Computed values

1. CaBi2O4 [C2/m]: DFT (r2SCAN) VB1–VB2 splitting 0.12 eV
2. orthorhombic Al5Sb3Po3 [#25]: r2SCAN+rVV10 VB1–VB2 splitting 0.79 eV
3. triclinic Hg2SbF5 [#1]: r2SCAN+rVV10 VB1–VB2 splitting 1.04 eV
4. rhombohedral strontium hexafluorozirconate [#166]: DFT (r2SCAN) VB1–VB2 splitting 0.46 eV
5. monoclinic RbNbOCl4 [#5]: r2SCAN+rVV10 VB1–VB2 splitting 0.00 eV
6. Rb2AgAlSb2 [Ibam]: r2SCAN+rVV10 VB1–VB2 splitting 0.10 eV
7. tetragonal ordered SrTe0.5S0.5 [#123]: r2SCAN+rVV10 VB1–VB2 splitting 0.00 eV
8. tetragonal LiMgInF6 [#102]: DFT (r2SCAN) VB1–VB2 splitting 0.06 eV
9. monoclinic Tl2TbHoSe4 [#10]: r2SCAN+rVV10 VB1–VB2 splitting 0.99 eV
10. Li3CuHf2Se6 [C2/m]: DFT (r2SCAN) VB1–VB2 splitting 0.37 eV
11. monoclinic C18H10Cl2N2 [#14]: r2SCAN+rVV10 VB1–VB2 splitting 0.00 eV
12. β-CsBiS2 [#14]: r2SCAN+rVV10 VB1–VB2 splitting 0.00 eV